DFT results

With PBEsol, we obtain for the jump of one solute Cr atom into a neighboring Ag vacancy in Ag (Fm-3m) (2.9 Å jump with fractional vector 0, 0.5, 0.5) (remark: not checked against measurements) a migration energy E<sub>m</sub> of 0.72 eV.
With r²SCAN-D4//PBE0-D3(BJ), we obtain for the gas-phase reaction SiMe(NH2)3 → Si(NH2)3 + Me a DH_298 (bond dissociation enthalpy) of 361.0 kJ mol⁻¹.